Simulation summary

Formula, Case, Functional, Remark, Result
"titanium-doped HfO2, monoclinic P21/c polymorph, 6.25% cation-site doping", "-1% biaxial strain relative to the polar phase's (001) plane, lowest-energy orientation for this phase, one Hf30Ti2O64 SQS cell", r2SCAN+rVV10, -, mean Bader charge of Ti 2.35 e; mean Bader charge of Hf 2.72 e; mean Bader charge of O -1.35 e
tetragonal (P42/nmc) HfO2 with Ti on 18.8% of the cation sites, "stress-free, one quasi-random Hf26Ti6O64 cell", r2SCAN+rVV10, "the tetragonal cell is distorted, and is tetragonal only on average", mean Bader charge of Ti 2.35 e; mean Bader charge of Hf 2.73 e; mean Bader charge of O -1.33 e
tetragonal (P42/nmc) Hf0.5Zr0.5O2 doped with 6.25 at.% Ti (cation basis), "0% biaxial strain relative to the polar phase's (001) plane, lowest-energy orientation for this phase, one Hf15Zr15Ti2O64 SQS cell", r2SCAN+rVV10, -, mean Bader charge of Ti 2.34 e; mean Bader charge of Hf 2.73 e; mean Bader charge of Zr 2.70 e; mean Bader charge of O -1.35 e
polar orthorhombic (Pca21) ZrO2 with Ti on 6.25% of the cation sites, "clamped to the polar phase's (001) plane at +3% biaxial strain, in its own lowest orientation, one quasi-random Zr30Ti2O64 cell", r2SCAN+rVV10, -, mean Bader charge of Ti 2.36 e; mean Bader charge of Zr 2.69 e; mean Bader charge of O -1.33 e